Calculated properties

Calculations on Sc4Y2AlGaN8 (Fmmm) with SCAN (remark: doubtful: it includes the strain energy of another functional's geometry) yield a Sc$_{2}$YGaN$_{4}$–Sc$_{2}$YAlN$_{4}$ mixing energy (Pmmm endmembers as reference) of -2.179 meV/atom.